{"compound": "monoclinic HfO2(010) between Pt(111) electrodes", "system": "Hf atom (bonded to 7 O at 2.05 to 2.22 Å; 5.3 Å into the monoclinic HfO2(010) from the electrode's outer plane) in a stack", "method": "LAK ΔSCF on r2SCAN geometries", "remark": "atoms' shifts narrowly missed their lab check; one small model of the interface; the oxide's binding energies are probably too high", "ΔEB(Hf 4f) relative to HfF₄ vapor (solid referred to the Fermi level, vapor to the vacuum level) [eV]": -8.89}
{"compound": "monoclinic HfO2(010) between W(110) electrodes", "system": "Hf atom (bonded to 6 O at 1.99 to 2.31 Å; 3.1 Å into the monoclinic HfO2(010) from the electrode's outer plane) in a stack", "method": "r2SCAN ΔSCF", "remark": "atoms' shifts narrowly missed their lab check; one small model of the interface; a final state screened by an electron from the metal, up to 1 eV under the poorly screened one; the oxide's binding energies are probably too high", "ΔEB(Hf 4f) relative to HfF₄ vapor (solid referred to the Fermi level, vapor to the vacuum level) [eV]": -8.85}